Computed values

Ti3SnN in Pm-3m was studied in DFT (r2SCAN), where its magnetic moment equals 0.58 μ_B/atom. Within DFT (r2SCAN), MnNi2 in P4/mmm is found to have a magnetic moment of 0.96 μ_B/atom.